Q: What does PBEsol give for a (001)-oriented surface of orthorhombic MnCo5Ga6 (space group Immm, #71) (12.0 Å thick)?
A: The magnetic moment per atom is 0.24 Bohr magnetons per atom.